Calculated properties

- Rh4Pt2In2B (space group I4/mmm): r²SCAN average Bader charge of Rh -0.24 e, average Bader charge of Pt -0.63 e, average Bader charge of In 0.95 e, average Bader charge of B 0.31 e
- Ti2V4Ga3N3 (space group C2/c): r²SCAN average Bader charge of Ti 1.52 e, average Bader charge of V 1.18 e, average Bader charge of Ga -0.80 e, average Bader charge of N -1.79 e
- Ag₂Au₃Ga₂ (space group C2/m): r²SCAN average Bader charge of Ag 0.12 e, average Bader charge of Au -0.47 e, average Bader charge of Ga 0.60 e
- TbPS4 (space group I41/acd): r²SCAN average Bader charge of Tb 2.01 e, average Bader charge of P 1.67 e, average Bader charge of S -0.92 e
- WRu₂Ir (space group Ama2): r²SCAN average Bader charge of W 1.07 e, average Bader charge of Ru -0.19 e, average Bader charge of Ir -0.68 e
- Cs₃Zn(NO₃)I₄ (space group Pnma): r2SCAN+rVV10 average Bader charge of Cs 0.85 e, average Bader charge of Zn 0.81 e, average Bader charge of N 0.88 e, average Bader charge of I -0.61 e, average Bader charge of O -0.60 e
- K3MgMn2Cl9 (space group P-3m1): r2SCAN+U+rVV10 average Bader charge of K 0.90 e, average Bader charge of Mg 1.74 e, average Bader charge of Mn 1.47 e, average Bader charge of Cl -0.82 e
- FrAuPo (space group Pmma): r2SCAN+rVV10 average Bader charge of Fr 0.77 e, average Bader charge of Au -0.40 e, average Bader charge of Po -0.37 e
- KEuBr₃ (space group Cmcm): r2SCAN+rVV10 average Bader charge of K 0.85 e, average Bader charge of Eu 1.53 e, average Bader charge of Br -0.79 e
- Sc2GaSb (space group Cmcm): r²SCAN average Bader charge of Sc 1.54 e, average Bader charge of Ga -1.43 e, average Bader charge of Sb -1.65 e
- Ti4IrAl (space group C2/m): r²SCAN average Bader charge of Ti 0.76 e, average Bader charge of Ir -2.27 e, average Bader charge of Al -0.67 e
- Ba₄CePu₃O₁₂ (space group Cm): r2SCAN+U average Bader charge of Ba 1.58 e, average Bader charge of Ce 2.34 e, average Bader charge of Pu 2.40 e, average Bader charge of O -1.32 e
- YCu₂PuO₂S₂ (space group P4mm): r²SCAN average Bader charge of Y 2.17 e, average Bader charge of Cu 0.43 e, average Bader charge of Pu 1.99 e, average Bader charge of O -1.35 e, average Bader charge of S -1.15 e
- Sc₄In₃Ge (space group Pmm2): r²SCAN average Bader charge of Sc 1.47 e, average Bader charge of In -1.39 e, average Bader charge of Ge -1.69 e
- Ho₅Pt₄ (space group Pnma): r²SCAN average Bader charge of Ho 1.58 e, average Bader charge of Pt -1.98 e
- YCuZrS₄ (space group Imma): r²SCAN average Bader charge of Y 2.00 e, average Bader charge of Cu 0.63 e, average Bader charge of Zr 2.17 e, average Bader charge of S -1.20 e
- Hf2Zr3TiN6 (space group C2/m): r²SCAN average Bader charge of Hf 2.15 e, average Bader charge of Zr 1.93 e, average Bader charge of Ti 1.74 e, average Bader charge of N -1.97 e
- Y₂Co₄InGe₃ (space group P4̄m2): r²SCAN average Bader charge of Y 1.73 e, average Bader charge of Co -0.45 e, average Bader charge of In 0.05 e, average Bader charge of Ge -0.57 e
- V₂MoCr₃ (space group Cmmm): r²SCAN average Bader charge of V 0.53 e, average Bader charge of Mo -0.45 e, average Bader charge of Cr -0.21 e
- Ba₂CuAu₆Ga (space group R3̄m): r²SCAN average Bader charge of Ba 1.41 e, average Bader charge of Cu 0.25 e, average Bader charge of Au -0.62 e, average Bader charge of Ga 0.67 e
- CuClF4 (space group P2/c): r2SCAN+rVV10 average Bader charge of Cu 1.69 e, average Bader charge of Cl 0.51 e, average Bader charge of F -0.55 e
- CsIn₄Br₅ (space group I4/mmm): r2SCAN+rVV10 average Bader charge of Cs 0.82 e, average Bader charge of In 0.72 e, average Bader charge of Br -0.74 e
- CsCeTeS (space group P6̄m2): r2SCAN+rVV10 average Bader charge of Cs 0.77 e, average Bader charge of Ce 1.79 e, average Bader charge of Te -1.20 e, average Bader charge of S -1.36 e
- Ba₂MnSi₂O₇ (space group P4̄2₁m): r2SCAN+U average Bader charge of Ba 1.65 e, average Bader charge of Mn 1.51 e, average Bader charge of Si 3.30 e, average Bader charge of O -1.63 e
- La₂TiPd₃Ge₄ (space group P4̄m2): r²SCAN average Bader charge of La 1.59 e, average Bader charge of Ti 1.30 e, average Bader charge of Pd -0.87 e, average Bader charge of Ge -0.46 e
- Sc₄NiGa (space group P2₁/m): r²SCAN average Bader charge of Sc 1.27 e, average Bader charge of Ni -2.69 e, average Bader charge of Ga -2.39 e
- RbTl2UBr8 (space group P2/m): r2SCAN+rVV10 average Bader charge of Rb 0.87 e, average Bader charge of Tl 0.68 e, average Bader charge of U 2.25 e, average Bader charge of Br -0.56 e
- CaVF₄ (space group C2/c): r2SCAN+U average Bader charge of Ca 1.69 e, average Bader charge of V 1.63 e, average Bader charge of F -0.83 e
- Y₂Sc₂C₃ (space group C2/m): r²SCAN average Bader charge of Y 1.81 e, average Bader charge of Sc 1.66 e, average Bader charge of C -2.31 e
- Ca₂Pd₃Ga₄ (space group Cmce): r²SCAN average Bader charge of Ca 1.37 e, average Bader charge of Pd -0.91 e, average Bader charge of Ga 0.00 e
- La₅GeSe₄ (space group I4/m): r2SCAN+rVV10 average Bader charge of La 1.57 e, average Bader charge of Ge -1.93 e, average Bader charge of Se -1.47 e
- Pr7Pt3 (space group P63mc): r²SCAN average Bader charge of Pr 0.94 e, average Bader charge of Pt -2.19 e